Simulation summary

| Compound | Space group | Method | Density of states at the Fermi level with spin-orbit coupling [per eV per atom] |
|---|---|---|---|
| BaPt2Bi2 | I4/mmm, No. 139 | r²SCAN+rVV10 | 0.56 |